Calculated properties

| crystal | symmetry | case | method | remark | specific surface energy [J m⁻²] |
|---|---|---|---|---|---|
| Fe3Co4Ge (100) surface | No. 123 | - | r2SCAN | - | 2.3 |
| FeB-type YCu (101) surface | - | - | r2SCAN | - | 1.2 |
| YScAl (110) surface | No. 63 | - | r²SCAN+rVV10 | - | 1.4 |
| Hf4NiGe4 (112) surface | No. 12 | spin-unpolarized | PBEsol | - | 1.6 |
| La3Ge5 (010) surface | No. 43 | - | r2SCAN | - | 0.9 |
| PrMg2Ni9 (01-18) surface | No. 166 | - | r2SCAN | - | 1.8 |
| Li2In2SiSe6 | Cc | (110) surface | r²SCAN+rVV10 | - | 0.4 |
| ThPd (210) surface | No. 62 | - | r2SCAN | - | 1.1 |
| ThBi | Pm-3m | (321) surface | r2SCAN | - | 0.7 |
| Hf3C2O (10-2) surface | No. 12 | - | r2SCAN | - | 1.9 |
| Nb7S8 (01-11) surface | No. 156 | - | r2SCAN | - | 1.0 |
| LaMgAuP2 (10-12) surface | No. 156 | - | r2SCAN | - | 0.7 |
| Ti2ZnAl (203) surface | No. 123 | - | r2SCAN | - | 1.9 |
| Pt2SeS (110) surface | No. 115 | - | r²SCAN+rVV10 | - | 1.2 |
| HfTi2 (10-12) surface | No. 191 | - | r2SCAN | - | 2.1 |
| NiAsO3 (10-1) surface | No. 1 | - | r2SCAN | may be polar | 0.9 |